| compound | symmetry | theory | cell volume per atom [Å3/atom] |
|---|---|---|---|
| SrLaAgTe<sub>3</sub> | Pnma | r²SCAN+rVV10 | 32.7 |
| ZrTi2Mo | Fm-3m | r²SCAN | 17.9 |